At the GGA-PBEsol level, BiGaO2S (P4mm) shows a lowest Γ-point phonon frequency excluding acoustic modes (imaginary reported as negative) of 110.5 cm⁻¹, an average high-frequency dielectric constant of 7.219, a polarization-averaged long-wavelength refractive index of 2.687 and a birefringence (ne − no) of -0.316.
At the r²SCAN level, Ca2Si3O8 (C2/m) (on the lattice of Ca2Ge3O8) shows a computed lowest direct band-gap energy E_dir of 4.726 eV.
According to GGA-PBEsol, As1 Ga3 In1 Sb3 (R3m) (-1% uniaxial strain along [11-20]) has an elastic strain energy of 0.731 meV per atom and a stress along the uniaxial loading direction (positive for tension) of -0.793 GPa.
According to DFT-LDA, Al1 Nb3 Ru4 (R-3m) (remark: doubtful: the average over energy may be far from the value at the Fermi level itself, and can even change the other way) has a density of states within about 0.2 eV of the Fermi energy of 0.927 states/eV per atom.
At the SevenNet-l3i5 (machine-learned potential) level, Fe2 Hf1 O9 Sr3 (P4/mmm) shows a volume of 12.9 Å^3/atom.
At the GGA-PBEsol level, Al2 Ta1 (P6422) shows an enthalpy of formation of -0.05 eV/atom.
At the GGA-PBEsol level, B2 P1 Sb1 (I-42d) shows a bulk modulus B0 of 135 GPa.
According to r²SCAN, Bi2 Se3 (P31c) (+2% biaxial strain in the (10-10) plane) has a c of 7.619 Å, a ρ of 6.870 g/cm3, an average nearest-neighbor distance of 2.703 Å, a shortest Se–X distance (X in the first shell) of 2.676 Å, a maximum distance from Se to its first-shell neighbors of 3.111 Å and an out-of-plane strain normal to (10-10) of -1.325 %. In experiments on unstrained Bi2 Se3 (R-3m), the density is 7.27 g/cm³ (solid at its melting point).
At the r²SCAN level, Ba2 Cl2 P1 Tl1 (P-6m2) (+1.5% biaxial strain in the (0001) plane) shows an electron effective mass m* of 0.44 m₀.
At the PET-OMat-S (machine-learned potential) level, Al5 Cu1 Ir1 Mo1 (P3m1) shows an isotropic shear modulus μ (Hill approximation) of 43.98 GPa, a Young's modulus E in the Hill approximation of 118.8 GPa, an elastic stiffness constant C11 of 196.1 GPa, an elastic stiffness constant C12 of 113.8 GPa, an elastic stiffness constant C13 of 83.99 GPa and an elastic stiffness constant C33 of 242.8 GPa.
At the mBEEF level, Ag6 Al6 Mo1 Ti2 W1 (Fmmm) shows a computed band gap of 0.00 eV.
According to r²SCAN, ordered Hf0.75Ti0.25O2 (P-4m2) has a volume of 10.7 Å^3/atom.
At the TASK level, Cr1 Ge1 O4 (P-421m) shows a computed band gap of 0.00 eV.
At the r²SCAN level, Li1 Mg1 Pb1 Pt1 (F-43m) shows a volume of 17.9 Å^3/atom.
At the GGA-PBEsol level, Co2 Pd1 Pt1 (P4/mmm) shows a volume of 12.8 Å^3/atom.
At the r2SCAN+rVV10 level, a sheet of S2 Se2 Sn1 Zr1 (+0.5% biaxial strain in its plane) (remark: doubtful) shows an electron affinity of 6.30 eV.
At the SevenNet-l3i5+D3(BJ) (machine-learned potential) level, Cl5 Ga1 H2 (P1) shows a lowest Γ-point phonon frequency excluding acoustic modes (imaginary reported as negative) of 44.13 cm⁻¹.
According to PBEsol+SOC, PdCu8 (I4/mmm) (remark: doubtful: the k-mesh, or the interpolation on it, may be too coarse) has a density of states within about 0.2 eV of the Fermi energy of 0.303 states/eV per atom.
According to GGA-PBEsol, Pb4 S1 Sb2 (I4/mmm) has a density of states within about 0.2 eV of the Fermi energy of 0.339 states/eV per atom.
According to WC, Ag1 Ni3 Sb1 Sn2 (Cm) (remark: doubtful: it includes the strain energy of another functional's geometry) has an enthalpy of formation of -0.15 eV/atom.
According to BLYP, Ag2ZnSiSeTe3 (Cm) has a computed band gap of 0.16 eV.
At the HSE level, scheelite-type BaWO4 (I41/a) (-3.6% uniaxial strain along [001], other dimensions held) shows a computed band gap of 6.32 eV.
At the HSE level, Al4 Rh3 Ru1 (P4/mmm) shows an enthalpy of formation of -1.30 eV/atom.
According to GGA-PBEsol, Cu1 Hf1 Sn1 (P-62m) has an enthalpy of formation of -0.27 eV/atom.
At the MACE-MPA-0 (machine-learned potential) level, Ge2 Mg1 Ni1 (Cmcm) shows an enthalpy of formation of -0.16 eV/atom.
According to GGA-PBEsol, Pt4 Rh5 (I4/mmm) (+1.5% uniaxial strain along [110]) has a density of states within about 0.2 eV of the Fermi energy of 1.720 states/eV per atom, an elastic strain energy of 2.692 meV per atom and a stress along the uniaxial loading direction (positive for tension) of 4.115 GPa.
At the r²SCAN level, CuAu-ordered CuInS2 (P-4m2) shows an onset energy of strong light absorption (abs. coeff. 10/μm) of 1.932 eV, an optical reflectivity at a wavelength of 589 nm of 26.16 %, a n at 589 nm of 2.924, an extinction coefficient at 589 nm of 0.664, a n at 193 nm of 2.122 and an extinction coefficient at 193 nm of 2.013. As measured, CuInS2 (chalcopyrite, I-42d) has a refractive index of 2.6.
According to r²SCAN, Sr2Cu3O5 (Cmmm) (-1.6% uniaxial strain along [100]) has a maximum distance from Cu to its first-shell neighbors of 1.994 Å and an average transverse strain of 0.552 %.
At the GFN1-xTB (tight binding) level, Al2 As3 In1 (Imm2) (-1% uniaxial strain along [001]) shows an elastic strain energy of 0.228 meV per atom and a stress along the uniaxial loading direction (positive for tension) of -0.307 GPa.
According to HSEsol, Be2 Hg3 Se2 Te3 (R3m) has a computed band gap of 0.35 eV.
At the r²SCAN level, Br1 Cl5 K2 Te1 (I4mm) (-1.2% uniaxial strain along [100]) shows an elastic strain energy of 0.294 meV per atom and a stress along the uniaxial loading direction (positive for tension) of -0.260 GPa.
According to r²SCAN, Al2 As1 Ga1 N2 (P3m1) (-0.75% biaxial strain in the (10-10) plane) has a computed band gap of 0.00 eV.